compound; space group; method; remark; excess enthalpy over a mechanical mixture of P-62m Ti2Si and P-62m Ti2C [meV per atom]
Ti6Si2C; P-62m, #189; revTPSS; doubtful: it includes the strain energy of another functional's geometry; -78.26